First-principles data

| formula | symmetry | system | functional | remark | total magnetization of the cell [μB] | highest spin moment of any atom [μB] |
|---|---|---|---|---|---|---|
| HgZn₂S₂Te | P3m1 | P_Te (next to 4 Zn), 1 in 8 | mBEEF | doubtful | 0.111 | 0.018 |
| EuBi₂O₄Cl | P4/mmm | Se_Cl, 1 in 4 | HSE06 hybrid DFT | - | 23 | 5.911 |
| Rb₄CuSi₂O₇ | P1̄ | N_O (site 3 of 4), 1 in 14 | DFT (PBEsol) | doubtful | 1 | 0.601 |
| BaCrSeO6 | C2 | neutral Ba interstitial, 27-atom cell | DFT (PBEsol) | - | 7.999 | 2.402 |
| Ca₃VN₃ | Cmcm | Pb_V, 1 in 4 | r²SCAN+rVV10 | - | 1 | 0.387 |
| LiNiSO4F | P-1 | neutral O interstitial, 32-atom cell | DFT (PBEsol) | - | 0.000 | 1.609 |
| cubic boron nitride | - | Co_B, 12.5% Co | r²SCAN+rVV10 | - | 2 | 1.497 |
| Zn₄HfSnO₈ | P2/m | N_O (next to 2 Sn and 2 Zn), 1 in 16 | DFT (PBEsol) | - | 1 | 0.377 |